DFT results

We ran DD-PBE0 on HSE06 geometries on interstitial H in 4H-SiC (P63mc) (4H polytype, charge 0, spin 1/2, about C3v symmetry, nucleus: C with 4 Si at 1.88 to 1.89 Å, 3.83 Å from the atom with the most spin, mean of 3 alike) (remark: this charge is never the stable one) and found that its ¹³C Fermi contact term a is 16.5 MHz, its dipolar ¹³C hyperfine coupling constant T (A∥ = a_iso + 2T) is 1.84 MHz and its spin density integrated over the atom's Voronoi cell is 0.018 electrons.